First-principles data

Formula  Space group  Functional  Remark  ω_max(Γ) [cm^-1]
AuInTe2  I-42d  r2SCAN  without LO-TO splitting  164